Formula; Symmetry; Case; Theory; Remark; E_f [eV atom⁻¹]; experimental value
As1 Cl2 K1 Sr2; P6̄m2; -; DFT-PBEsol; -; -1.7; -
Ge2 Nb1 Si2 W1; P4mm; -; DFT-PBE; -; -0.2; -
Be1 S2 Zn1; P3m1; -; MACE-MPA-0 (machine-learned potential); -; -0.9; -
Ba3 O9 Sn1 Ti2; Cmmm; -; DFT-PBEsol; -; -2.9; -
mercuric oxide; F4̄3m; -; WC; -; -0.4; HgO (red, Pnma): formation enthalpy = -90.79 kJ/mol (single crystal, 298.15 K)
ZrSiO4; P2; -; MACE-MPA-0 (machine-learned potential); -; -3.1; ZrSiO4 (zircon, I41/amd): formation enthalpy = -486 kcal/mol (298 K)
MnNi3GaSi; Pmma; -; DFT-PBE; -; -0.4; -
Co3 Ge1 Ir1 Si3; Pm; -; SevenNet-0 (machine-learned potential); -; -0.5; -
ordered Hf₀.₂₅Zr₀.₅Ti₀.₂₅O₂; C222; C222-ordered, unlike-pair fraction 50%; WC; doubtful: it includes the strain energy of another functional's geometry; -3.4; -
Ge5 Sn1; I4̄m2; -; DFT-r2SCAN; -; 0.0; -
C2 Hf3 N4 Nb3; C2/m; -; DFT-r2SCAN; -; -1.4; -
ordered Sr₀.₅Ca₀.₅ZrO₃; I4̄2m; -; DFT-PBE; -; -3.3; -
Br1 Hf2 P1 Si2; P4mm; -; DFT-PBE; -; -0.7; -
paraelectric hexagonal yttrium manganite; -; FM ordering; DFT (LDA); doubtful: it includes the strain energy of another functional's geometry; -3.0; -
MnCoCuPb; F-43m; -; MACE-MPA-0 (machine-learned potential); -; 0.3; -
ordered In₀.₅Ga₀.₂₅Al₀.₂₅Sb; Cm; -; revPBE; doubtful: it includes the strain energy of another functional's geometry; -0.2; -